Computed values

Formula & System & Theory & Remark & Impurity segregation energy at the most favourable site with respect to a substitutional lattice site in bulk WSi2 (negative = exothermic) [eV] \\
\hline
WSi2 (C11b), (112)[1-10] symmetric tilt GB, C on Si site & one solute per 0.82 nm² of boundary area & r2SCAN meta-GGA & not checked against measurements; the solute relaxes over 1 Å off that site & -3.07 \\